DFT results

Hf3ZrRh2 (P4/mmm), (110) surface, 9.2 Å film; r²SCAN; calculated band gap E_g 0.00 eV
BaGeAs (P-6m2), (11-20) surface, 9.2 Å film; HSE06; calculated band gap E_g 0.00 eV
monoclinic PdPt5S12 (C2/m); BEEF-vdW; calculated band gap E_g 0.74 eV
tetragonal N5Sc4Y(100) surface (I4/m), 10.8 Å thin film; LDA; calculated band gap E_g 0.25 eV
tetragonal Ca2LaY (P4mm); r²SCAN; calculated band gap E_g 0.00 eV
tetragonal PRuSrZn (P4/nmm); HSE06; calculated band gap E_g 0.00 eV
tetragonal Ag2Ca3(100) surface (P4/mbm), 4.0 Å thin film; PBEsol; calculated band gap E_g 0.00 eV
tetragonal As4CdGe2Zn (I-4); LDA; calculated band gap E_g 0.00 eV
tetragonal CoNiPdPt(100) surface (I-4m2), 3.8 Å thin film; HSE06; calculated band gap E_g 0.00 eV
monoclinic ordered Sn0.5Ge0.5Se (P2_1/m), two-dimensional crystal, 1-layer-thick film; HSE06; calculated band gap E_g 1.65 eV
tetragonal Al2AsBi(110) surface (I-42d), 8.5 Å thin film; HSE06; calculated band gap E_g 1.28 eV
orthorhombic Ag2S3(100) surface (Fdd2), 12.0 Å thin film; HISS; calculated band gap E_g 2.36 eV
hexagonal CaPt2 (P6_3/mmc); HSE06; calculated band gap E_g 0.00 eV
hexagonal NiSn5Y3 (P-62m); HSE06; calculated band gap E_g 0.00 eV
ZrGeO4 (I41/amd), (110) surface, 11.9 Å film; HSE06; calculated band gap E_g 5.51 eV
trigonal NiPd2Sb6 (P-31m); HSE06; calculated band gap E_g 0.00 eV
rhombohedral CdPbSTe (R3m); HSE06@PBE; calculated band gap E_g 0.68 eV
monoclinic Pt2TiZn2(001) surface (C2/m), 13.3 Å thin film; HSEsol; calculated band gap E_g 0.00 eV
Fe5B2 (Cmmm), (100) surface, 4.3 Å film; HSE06; calculated band gap E_g 0.00 eV
orthorhombic Cd2S2Se3Zn3(100) surface (Imm2), 8.0 Å thin film; HSE06; calculated band gap E_g 2.57 eV
CaBi2O4 (C2/m), (001) surface, 18.3 Å film; r²SCAN+rVV10; calculated band gap E_g 2.27 eV
monoclinic Al2Ca2Ga (C2/m); LDA; calculated band gap E_g 0.00 eV
AlFe3, (10-10) thin film, approximately 9 Å in thickness, {10-10}-oriented in the parent hexagonal frame, ruthenium in place of the outermost iron; r²SCAN; calculated band gap E_g 0.00 eV
trigonal CdCl6IrRb (P312); HSE06; calculated band gap E_g 3.84 eV
monoclinic AlAs4GaIn3Sb (Cm); PBEsol; calculated band gap E_g 0.00 eV
monoclinic Al2AsInP2(010) surface (Cm), 4.0 Å thin film; HSEsol; calculated band gap E_g 2.76 eV
tetragonal CaPt5Y4(101) surface (P4/mmm), 6.8 Å thin film; PBEsol; calculated band gap E_g 0.00 eV
Cu2Zn3 (Fdd2), (100) surface, 8.7 Å film; HSE06; calculated band gap E_g 0.00 eV
monoclinic S2Sb4SeTe3 (Cm), two-dimensional crystal, number of layers: 2; HSE06+D3(BJ); calculated band gap E_g 0.36 eV
orthorhombic CMgN2(010) surface (Pnma), 8.1 Å thin film; HSE06; calculated band gap E_g 4.65 eV
monoclinic BaFSbSe2 (P2_1/c), two-dimensional crystal, number of layers: 2; r²SCAN+D3(BJ); calculated band gap E_g 1.45 eV
orthorhombic InMg5(100) surface (Amm2), 8.1 Å thin film; HSE06; calculated band gap E_g 0.00 eV